Calculations on MgCuAuAl (F-43m) with r2SCAN yield a volume per atom of 15.2 Å^3/atom.

Calculations on Rb2Cu(CO3)2 (C2/m) with r2SCAN yield an effective mass of holes in the b direction of 1.3 mₑ.

With r2SCAN+rVV10, we obtain for Sn(CH3)2(SCN)2 (Pmmn) an electric field gradient Vzz at Sn of -49.4 ×10²¹ V/m², an EFG asymmetry (Sn) of 0.36, an electric field gradient Vzz at N of 0.97 ×10²¹ V/m², an EFG asymmetry (N) of 0.41, an absolute value of eQV_zz/h at the nitrogen nucleus of 0.477 MHz and a N NQR frequency ν_NQR (highest line) of 0.406 MHz.

Calculations on Sb3As (R-3m) with r2SCAN+rVV10 yield a N(EF) of 0.35 per eV per atom.